Calculated properties

columbium carbide (No. 225), Cr solute, chemical potentials bounded by the elemental phases or spontaneous vacancy formation, competing compounds not considered by optB86b-vdW on r²SCAN geometries (remark: the same calculation in r2SCAN missed its lab check; this route is in doubt) => equilibrium Ea for Nb-vacancy-assisted diffusion from the ground-state site, Nb-rich 7.92 eV, C-rich equilibrium activation enthalpy of diffusion via V_Nb, with its most stable site as the zero of energy 7.79 eV
Nb4N3 (No. 139), Pt solute, chemical potentials bounded by the elemental phases or spontaneous vacancy formation, competing compounds not considered by PBEsol on r²SCAN geometries (remark: the same calculation in r2SCAN missed its lab check) => equilibrium Ea for Nb-vacancy-assisted diffusion from the ground-state site, Nb-rich 4.98 eV, N-rich equilibrium activation enthalpy of diffusion via V_Nb, with its most stable site as the zero of energy 2.94 eV
niobium disilicide (No. 180), W solute, chemical potentials bounded by the elemental phases or spontaneous vacancy formation, competing compounds not considered by RPBE on r²SCAN geometries (remark: the same calculation in r2SCAN missed its lab check) => equilibrium Ea for Nb-vacancy-assisted diffusion from the ground-state site, Nb-rich 8.52 eV, Si-rich equilibrium activation enthalpy of diffusion via V_Nb, with its most stable site as the zero of energy 6.94 eV